DFT results

Within r²SCAN, tetragonal CrRuPt2 [P4/mmm] is found to have an unscreened free-electron (Drude) plasma energy of 5.83 eV, a minimum unscreened ħω_p over polarizations of 5.67 eV, a lowest plasmon frequency of 22.57 eV, a −ε1/ε2 at 633 nm of 0.07, a solar-weighted absorptance of an optically thick sample of 31 % and a daylight transmittance of a 10 nm film of 12 %.

Within r²SCAN, Ca2Pd5Zn12 [R-3m] is found to have an unscreened free-electron (Drude) plasma energy of 4.57 eV, a minimum unscreened ħω_p over polarizations of 4.12 eV, a lowest plasmon frequency of 11.50 eV, a −ε1/ε2 at 633 nm of 1.2, a solar-weighted absorptance of an optically thick sample of 26 % and a daylight transmittance of a 10 nm film of 32 %.

Within r2SCAN+U+rVV10, Tl2CrBr4 [I4/mmm] is found to have an unscreened free-electron (Drude) plasma energy of 1.72 eV, a minimum unscreened ħω_p over polarizations of 0.12 eV, a lowest plasmon frequency of 1.16 eV, an extent of the optically clear region above the plasmon energy of 2.89 eV, a solar-weighted absorptance of an optically thick sample of 82 % and a daylight transmittance of a 10 nm film of 88 %.

PdPt3Au [C2/m] was studied in r²SCAN, where its unscreened free-electron (Drude) plasma energy equals 5.23 eV, its minimum unscreened ħω_p over polarizations equals 3.59 eV, its −ε1/ε2 at 633 nm equals 1.3, its solar-weighted absorptance of an optically thick sample equals 20 %, its daylight transmittance of a 10 nm film equals 23 % and its hyperbolic bandwidth equals 0.00 eV.

tetragonal Ca2ScPt4Al3 [P-4m2] was studied in r²SCAN, where its unscreened free-electron (Drude) plasma energy equals 3.40 eV, its minimum unscreened ħω_p over polarizations equals 2.01 eV, its lowest plasmon frequency equals 11.59 eV, its −ε1/ε2 at 633 nm equals 0.66, its solar-weighted absorptance of an optically thick sample equals 38 % and its daylight transmittance of a 10 nm film equals 37 %.

Within r²SCAN, tetragonal Ti5InAl4 [P4/mmm] is found to have an unscreened free-electron (Drude) plasma energy of 4.22 eV, a minimum unscreened ħω_p over polarizations of 2.41 eV, a lowest plasmon frequency of 16.22 eV, a solar-weighted absorptance of an optically thick sample of 44 %, a daylight transmittance of a 10 nm film of 26 % and a hyperbolic bandwidth of 0.00 eV.

Within r2SCAN+rVV10, orthorhombic Ba2Pd5Sb4 [Fmmm] is found to have an unscreened free-electron (Drude) plasma energy of 2.96 eV, a minimum unscreened ħω_p over polarizations of 2.88 eV, a lowest plasmon frequency of 11.46 eV, a solar-weighted absorptance of an optically thick sample of 49 %, a daylight transmittance of a 10 nm film of 37 % and a hyperbolic bandwidth of 0.00 eV.

Within r²SCAN, YPdPtSi2 [P4/nmm] is found to have an unscreened free-electron (Drude) plasma energy of 5.06 eV, a minimum unscreened ħω_p over polarizations of 3.87 eV, a lowest plasmon frequency of 17.83 eV, a −ε1/ε2 at 633 nm of 0.37, a solar-weighted absorptance of an optically thick sample of 42 % and a daylight transmittance of a 10 nm film of 41 %.

hexagonal LaMgPt [P-62m] was studied in r²SCAN, where its unscreened free-electron (Drude) plasma energy equals 3.30 eV, its minimum unscreened ħω_p over polarizations equals 2.88 eV, its −ε1/ε2 at 633 nm equals 0.46, its solar-weighted absorptance of an optically thick sample equals 39 %, its daylight transmittance of a 10 nm film equals 34 % and its average interband ε₂ between 800 and 2500 nm equals 38.

Within r²SCAN, cubic ScMgZnGa [F-43m] is found to have an unscreened free-electron (Drude) plasma energy of 4.39 eV, a lowest plasmon frequency of 13.35 eV, a solar-weighted absorptance of an optically thick sample of 38 %, a daylight transmittance of a 10 nm film of 21 % and an average interband ε₂ between 800 and 2500 nm of 51.

orthorhombic Cu3AuGe [Cmcm] was studied in r²SCAN, where its unscreened free-electron (Drude) plasma energy equals 6.56 eV, its minimum unscreened ħω_p over polarizations equals 6.15 eV, its lowest plasmon frequency equals 13.55 eV, its −ε1/ε2 at 633 nm equals 0.97, its solar-weighted absorptance of an optically thick sample equals 30 % and its daylight transmittance of a 10 nm film equals 31 %.

Within r²SCAN, orthorhombic ZrTi3 [Pmmn] is found to have an unscreened free-electron (Drude) plasma energy of 3.31 eV, a lowest plasmon frequency of 9.33 eV, a −ε1/ε2 at 633 nm of 0.01, a solar-weighted absorptance of an optically thick sample of 38 %, a daylight transmittance of a 10 nm film of 16 % and a hyperbolic bandwidth of 0.00 eV.

Within r²SCAN, monoclinic PdIn [C2/m] is found to have an unscreened free-electron (Drude) plasma energy of 5.66 eV, a minimum unscreened ħω_p over polarizations of 4.42 eV, a lowest plasmon frequency of 12.17 eV, a −ε1/ε2 at 633 nm of 0.70, a solar-weighted absorptance of an optically thick sample of 33 % and a daylight transmittance of a 10 nm film of 37 %.

monoclinic Zn2GaAl8 [C2/m] was studied in r²SCAN, where its unscreened free-electron (Drude) plasma energy equals 10.63 eV, its minimum unscreened ħω_p over polarizations equals 10.25 eV, its lowest plasmon frequency equals 15.42 eV, its −ε1/ε2 at 633 nm equals 1.2, its solar-weighted absorptance of an optically thick sample equals 10 % and its daylight transmittance of a 10 nm film equals 7 %.

cubic ZrNi4Ir [F-43m] was studied in r²SCAN, where its unscreened free-electron (Drude) plasma energy equals 3.00 eV, its lowest plasmon frequency equals 15.78 eV, its −ε1/ε2 at 633 nm equals 0.05, its solar-weighted absorptance of an optically thick sample equals 36 %, its daylight transmittance of a 10 nm film equals 17 % and its average interband ε₂ between 800 and 2500 nm equals 68.

cubic LaPd4Si12 [Im-3] was studied in r²SCAN, where its unscreened free-electron (Drude) plasma energy equals 3.89 eV, its lowest plasmon frequency equals 16.80 eV, its solar-weighted absorptance of an optically thick sample equals 38 %, its daylight transmittance of a 10 nm film equals 21 % and its average interband ε₂ between 800 and 2500 nm equals 48.